formula & case & theory & remark & infrared intensity (per cell, field normal to the surface) [km/mol] \\
\hline
α-cristobalite SiO2(101) with a single-silanol density of 4.9 nm⁻² & band of the umbrella of CH3 bonded to N (one mode per cell) at the reacting site after the step O-HfCl3* + MeNH2 → O-HfCl2(NHMe)* + HCl (earlier: HfCl4 binds at O-H and loses Cl as HCl), 1.6 nm² supercell & DFT-PBEsol & not checked against measurements; another conformer than in r2SCAN+rVV10; the product may have lower forms & 0.3 \\